Calculated properties

formula; symmetry; case; method; remark; result
amorphous InGaZnO4 of low density (5.53 g/cm³); -; "interstitial H (charge 0; as H on metal; nearest metals Zn at 1.8 Å, Zn at 1.8 Å, Zn at 2.5 Å, Zn at 2.6 Å and Ga at 2.8 Å)"; HSE06 on r2SCAN geometries; "not checked against measurements; a learned potential made the glass; the structure isn't a minimum in HSE06; this form is never the stable one in HSE06"; "standard deviation of the whole ESR pattern from In, Ga and H hyperfine splittings 15.9 mT; standard deviation of the whole ESR pattern from In, Ga and H hyperfine splittings (without the nucleus that adds most) 2.0 mT; participation ratio of the spin (as a share of a cell of about 170 atoms) 0.042"
[WO₃(OH)]⁻ + C₄H₆O₆ = [WO₂(C₄H₄O₆)(OH)]⁻ + H₂O (aqueous); -; ligand, in any protonation state: L-tartrate; ωB97M-V/SMD//B3LYP-D4 with no outer waters; not checked against measurements, and ωB97M-V/SMD's mean absolute error on binding constants is 8.1 log units; "log10 of the equilibrium constant at 25 °C 7.0; standard Gibbs energy of reaction at 25 °C -39.7 kJ/mol"
the gas-phase reaction SnMe(OH)3 → Sn(OH)3 + Me; -; -; PBE0-D3(BJ); -; "Sn-C distance to the leaving ligand in the reactant 2.110 Å; total Wiberg-Mayer bond order to the leaving ligand 0.87; relaxed force constant of the bond that breaks 232 N/m; Bader charge on the leaving ligand in the reactant -0.28 e; electronic dissociation energy to unrelaxed fragments 330 kJ/mol"
amorphous SiO₂ with 4.1×10¹⁴ OH/cm²; -; HfI4 adsorbed, 1.45 nm² supercell, gas pressure 10 Pa; transition-state theory on HSE06-D3(BJ)//r2SCAN+rVV10; "not checked against measurements; one patch of a glass that a learned potential made; the reference surface relaxed to a lower form; the slab has a lower form"; log10 of the equilibrium fractional coverage by the intact molecule, ignoring reactions (250 °C) -0.1
isolated system of one neutral lithium atom and one neutral krypton atom; -; stationary Li atom bombarded by Kr at the stated lab energy, classical treatment, repulsive wall only, lowest state found; scalar-relativistic r2SCAN; not checked against measurements; "nuclear stopping cross section (at 1307 eV) 381 eV Å²; nuclear stopping cross section (at 3922 eV) 549 eV Å²; nuclear stopping cross section (at 13075 eV) 730 eV Å²; nuclear stopping cross section (at 39224 eV) 793 eV Å²"
HfO2; Pca21; N on O's site next to Ti on Hf's site, in its lowest form at each charge; DD-r2SCAN; "its two charges lie on unlike sites or axes; not checked against measurements"; "transition level above valence band (+1/-1) 2.45 eV; pressure coefficient of the transition level's height above the valence band (+1/-1) 0 meV/GPa; pressure coefficient of the transition level's depth below the conduction band (+1/-1) 11 meV/GPa"
Ni substituting for one Si atom at a depth of 4.4 Å in Co/Si-terminated CoSi(100); -; -; BEEF-vdW on rescaled rev-vdW-DF2 geometries; "the same calculation in rev-vdW-DF2 missed its lab check on pure metals; the clean slab may be magnetic"; substitution energy (Ni taken from ferromagnetic solid Ni, Si returned to solid Si) 1.60 eV
reactant complex of the gas-phase reaction HfCp2Cl2 + SiH(OSiH3)3 → Hf(Si(OSiH3)3)Cp2Cl + HCl; -; "singlet; second reactant: a molecular model of a hydride; surface modeled: silica"; PBE0-D3(BJ)//ωB97X-D3(BJ); not checked against measurements; enthalpy at 298 K relative to the separated reactants -28.3 kJ/mol
the transition state of the gas-phase silylation GaF3 + SiH4 → Ga(SiH3)F2 + HF; -; singlet path; ωB97X-D3(BJ); -; "H-F distance (forming bond) 1.21 Å; H-F Mayer bond order (forming bond) 0.38"
a-InGaZnO (In:Ga:Zn = 1:1:2); -; "O atom (bonded to 1 In, 1 Ga and 2 Zn; 3.81 Å from the defect) at an O vacancy (charge +2; the missing O was bonded to 1 In and 3 Zn; nearest metals In at 2.1 Å, Zn at 2.3 Å, Zn at 2.5 Å, Zn at 2.8 Å and Ga at 3.4 Å)"; LAK on r2SCAN geometries; "such values missed their lab check; a learned potential made the glass"; quadrupole coupling C_Q of ¹⁷O -2.19 MHz
short-circuited Pt/BaTiO₃/Pt heterostructure (tetragonal P4mm film, all layers (001)-oriented); -; 17 cation planes thick, ending in TiO2, fcc Pt strained to fit the film, abrupt single-domain model, planes counted from the interface that the polarization points away from; r2SCAN+rVV10; not checked against measurements; "out-of-plane polar cation-anion offset in cation plane 1 0.02 Å; out-of-plane polar cation-anion offset in cation plane 2 0.09 Å; out-of-plane polar cation-anion offset in cation plane 3 0.10 Å; out-of-plane polar cation-anion offset in cation plane 4 0.09 Å; out-of-plane polar cation-anion offset in cation plane 5 0.11 Å; out-of-plane polar cation-anion offset in cation plane 6 0.09 Å"
gas-phase dissociative ionization e⁻ + GeMe2(NH2)2 → GeMe(NH2)2⁺ + CH3 + 2 e⁻; -; -; ωB97M-V//ωB97X-D3(BJ); not checked against measurements; thermochemical threshold energy at 0 K 9.18 eV
Sn-doped tetragonal Hf₀.₅Zr₀.₅O₂ (P42/nmc) with 6.25% of the cation sites substituted; -; coherent with the (001) plane of the polar phase at 0% biaxial strain, in its own most stable orientation, one SQS supercell (Hf₁₅Zr₁₅Sn₂O₆₄); r2SCAN+rVV10; -; "mean Bader charge of Sn 2.59 e; mean Bader charge of Hf 2.73 e; mean Bader charge of Zr 2.70 e; mean Bader charge of O -1.35 e"
charge-compensated La/Ga co-doped polar orthorhombic Hf₀.₅Zr₀.₅O₂ (Pca2_1) with La on 3.12% and Ga on 3.12% of cation sites and vacancies on 1.56% of O sites; -; no applied stress, random alloy modelled by one Hf₁₅Zr₁₅LaGaO₆₃ SQS, single-domain, axis convention: 1 the longest axis, 3 parallel to P on the fluorite-referenced branch; GGA-PBEsol; not checked against measurements; "piezoelectric constant d33 -3.0 pm/V; piezoelectric constant d31 -1.9 pm/V; piezoelectric constant d32 -3.1 pm/V; piezoelectric constant d15 -2.2 pm/V; piezoelectric constant d24 6.9 pm/V; piezoelectric constant d33,f of a clamped film (along c) -4.62 pm/V"
polar orthorhombic (Pca21) HfO2 with Ce on 6.25% of the cation sites, with the dopants filling adjacent cation planes in turn, normal to the polar phase's b axis; -; stress-free, Hf30Ce2O64 cell, uniform polarization reversal with oxygen crossing the cation planes, through Pbcm; LDA; not checked against measurements; "switching barrier 167.8 meV per formula unit; energy of the reversed state relative to the start, with the dopants left in place -0.1 meV per formula unit; spontaneous polarization (half the charge switched along c) 68.6 μC/cm²"
gas-phase electron-impact dissociative ionization e + SiCl₃(OAc) → SiCl₃⁺ + OAc + 2e; -; -; r2SCAN-D4//ωB97X-D3(BJ); not checked against measurements; thermochemical threshold energy at 0 K 12.45 eV
slab model of the orthorhombic Pca21 ZrO₂ (111) surface (free-standing, 5 cation layers); -; biaxially strained by -1.5%, bare surfaces, polar axis [001]; one-shot HSE06 on r2SCAN+rVV10 orbitals and geometries; not checked against measurements; energy of the equally strained crystal that it was cut from relative to the bulk monoclinic (P21/c) phase without strain 78.4 meV per cation
the reaction EtCpH* → (EtCp)* + H* on Ir(211); -; EtCpH: 1-ethylcyclopentadiene; harmonic transition-state theory on optB88-vdW//rev-vdW-DF2; the same calculation in rev-vdW-DF2 missed its lab check on barriers; "log10 of the forward rate constant in s⁻¹ (200 °C) 5.8; log10 of the forward rate constant in s⁻¹ (300 °C) 7.1; log10 of the forward rate constant in s⁻¹ (400 °C) 8.0; log10 of the backward rate constant in s⁻¹ (300 °C, per site at unit coverages) 3.8; log10 of the reaction probability per collision from the gas (300 °C) 0.0"
wz-ZnO:Na,B with 4.17% Na and 4.17% B as percentages of all cation sites; -; stress-free, Zn₄₄Na₂B₂O₄₈ SQS supercell, one configuration; LDA; the same calculation in r2SCAN+rVV10 missed its lab check; "optical permittivity perpendicular to c 4.79; optical permittivity along c 4.84"
layered hexagonal (held flat) GaN with Yb on 33.3% of the cation sites; -; stress-free, one quasi-random Ga32Yb16N48 cell; HSE06 on r2SCAN+rVV10 geometries; not checked against measurements; energy relative to the wurtzite phase 247.9 meV per formula unit
wurtzite Al₀.₇₅Sc₀.₂₅N doped with 8.33% Y on the cation sites; -; (0001) film, -2% biaxial strain, Al₃₂Sc₁₂Y₄N₄₈ SQS cell, homogeneous polarization switching via the h-BN-like structure; r²SCAN; "the same calculation in r2SCAN+rVV10 missed its lab check; real films switch at far lower fields"; "intrinsic coercive field from the path's steepest slope (forward) 34.4 MV/cm; intrinsic coercive field from the path's steepest slope (backward) 33.0 MV/cm"
wz-AlN:Zn,Zr with 8.33% Zn and 8.33% Zr as percentages of all cation sites; -; stress-free, Al₄₀Zn₄Zr₄N₄₈ SQS supercell, one configuration; GGA-PBEsol; -; "static permittivity perpendicular to c (at fixed strain) 9.39; static permittivity along c (at fixed strain) 12.59"
gaseous Co(NO)(PH3); -; name: nitrosyl(phosphine)cobalt; ωB97M-V//ωB97X-D3(BJ); "not checked against measurements; spin-contaminated"; adiabatic electron affinity 0.58 eV
zinc blende Si₀.₅Ge₀.₅; #216; F in an interstitial position, ordered alloy, lowest-energy configuration for each charge state; HSE; "the same atoms are lower as another defect; not checked against measurements"; "change in formation energy at a hydrostatic volume change of -1.5% (charge +1, Fermi level at the valence band top) 132 meV; change in formation energy at a hydrostatic volume change of +1.5% (charge +1, Fermi level at the valence band top) -127 meV; change in formation energy at -2% biaxial strain in the (001) plane in the most favourable orientation (charge +1, Fermi level at the valence band top) 315 meV; change in formation energy at +2% biaxial strain in the (001) plane in the most favourable orientation (charge +1, Fermi level at the valence band top) -51 meV; change in formation energy at -1% strain under uniaxial stress along [110] in the most favourable orientation (charge +1, Fermi level at the valence band top) 80 meV; change in formation energy at +1% strain under uniaxial stress along [110] in the most favourable orientation (charge +1, Fermi level at the valence band top) -57 meV"